DFT results

aqueous cleavage of the Si-H bond of Si(SiH3)(PH2)(OH)-H (a cluster model of silicon with phosphorus) by OH⁻, with 3 extra explicit water molecules and 1 M etchant, via an associative route by ωB97M-V/SMD//B3LYP-D4 (remark: this method missed its lab check) => Gibbs energy of the product complex relative to the separated reactants (25 °C) -89.4 kJ/mol
acid hydrolysis of the Si–N bond in the silicon nitride cluster model Si(NH<sub>2</sub>)(OH)<sub>2</sub>-NH<sub>2</sub> by H<sub>3</sub>O⁺ in aqueous solution, with 3 extra explicit water molecules and 1 M etchant, via an associative route by ωB97M-V/C-PCM//B3LYP-D4 (remark: this method missed its lab check) => Gibbs energy of the product complex relative to the separated reactants (25 °C) -101.7 kJ/mol
the aqueous cleavage of the Si-O bond of Si(CH3)(OH)2-OSiH3 (a cluster model of a low-k organosilicate) by water (helped by H2SO4), 3 further explicit waters, etchant at 1 mol/L, its parts already together, associative path by PBE0-D3(BJ)/SMD//B3LYP-D4 (remark: this method missed its lab check) => Gibbs energy of the product complex relative to the separated reactants (25 °C) 22.2 kJ/mol
the aqueous cleavage of the Si-O bond of Si(OSiH3)2(OCH3)-OSiH3 (a cluster model of SiO2) by water, 3 further explicit waters, in pure water, associative path by ωB97M-V/C-PCM//B3LYP-D4 (remark: this method missed its lab check) => Gibbs energy of the product complex relative to the separated reactants (25 °C) 33.9 kJ/mol
aqueous cleavage of the Hf-O bond of Hf(OH)3-OTi(OH)3 (a cluster model of doped or mixed HfO2) by F⁻, 1 M etchant, 3 more waters treated explicitly, bond from the metal to the incoming group forms first by LC-ωPBE-D3(BJ)/SMD//B3LYP-D4 (remark: this method missed its lab check; includes the metal's uptake of water; the metal may hold too few waters; forms with a further bridge, which can be much lower, were left out) => Gibbs energy of the product complex relative to the separated reactants (25 °C) -38.0 kJ/mol
Si–O bond cleavage in Si(OSiH<sub>3</sub>)<sub>3</sub>-OH (SiO<sub>2</sub> cluster model) by HF<sub>2</sub>⁻ and NH<sub>4</sub>⁺ in aqueous solution, 1 M pre-complexed etchant, +3 explicit H2O, associative route by ωB97M-V/SMD//B3LYP-D4 (remark: this method missed its lab check) => Gibbs energy of the product complex relative to the separated reactants (25 °C) -0.6 kJ/mol
H<sub>2</sub>PO<sub>4</sub>⁻-assisted hydrolysis of the Si–O bond in Si(OH)<sub>3</sub>-OSiH<sub>3</sub> (SiO<sub>2</sub> cluster model) in aqueous solution, with 3 extra explicit water molecules and 1 M etchant, via an associative route by ωB97M-V/SMD//B3LYP-D4 (remark: this method missed its lab check) => Gibbs energy of the product complex relative to the separated reactants (25 °C) 26.3 kJ/mol
acid hydrolysis of the Si–N bond in the silicon nitride cluster model Si(NH<sub>2</sub>)<sub>2</sub>F-NHSiH<sub>3</sub> by H<sub>3</sub>O⁺ in aqueous solution, with 6 extra explicit water molecules and 1 M etchant, via an associative route by PBE0-D3(BJ)/SMD//B3LYP-D4 (remark: this method missed its lab check) => Gibbs energy of the product complex relative to the separated reactants (25 °C) -95.2 kJ/mol